amorphous HfO2 film surface with an areal OH density of 6.7/nm², tetrakis(dimethylamido)hafnium adsorbed on a full inhibitor layer of HCOOH (bound by HCOOH + OH* → CHO2* + H2O; 6.7 per nm²), less one molecule per cell,, 1.19 nm² cell, gas at 10 Pa
functional: transition-state theory on rev-vdW-DF2//r2SCAN+rVV10
remark: not checked against measurements; one patch of a glass that a learned potential made; with estimated vibrations
log10 of the equilibrium fractional coverage by the intact molecule at 250 °C, ignoring reactions: -10.8